Calculated properties

formula & case & functional & remark & change in ideal tensile strength relative to the clean grain boundary [%] \\
\hline
interstitial N at the Σ5 (310)[001] symmetric tilt grain boundary in fcc Cu & one N atom per 0.20 nm² of boundary, pulled along its normal at 0 K with the lateral lattice held, 40-site bicrystal 3.6 Å across at its narrowest with boundaries 12 Å apart & DFT-r2SCAN & not checked against measurements & -27.6 \\